## Rh in Fm-3m, randomly placed F atoms on Rh sites, concentration of 12.0 per 100 host sites
PBEsol results
remark: the lattice partly rebuilt itself on relaxing
shortest F–F distance: 2.24 Å
closest F···Rh contact: 1.94 Å
shortest Rh–Rh distance: 2.36 Å